compound  space group  method  thermoelectric power of the undoped crystal parallel to the a axis at 300 K [μV K⁻¹]  thermoelectric power of the undoped crystal parallel to the a axis at 600 K [μV K⁻¹]  thermoelectric power of the undoped crystal parallel to the a axis at 900 K [μV K⁻¹]  Seebeck coefficient along c at zero doping and T = 300 K [μV K⁻¹]  Seebeck coefficient along c at zero doping and T = 600 K [μV K⁻¹]  Seebeck coefficient along c at zero doping and T = 900 K [μV K⁻¹]
gray As  R-3m  HSE06 with spin–orbit coupling  16  26  29  -6  -12  -21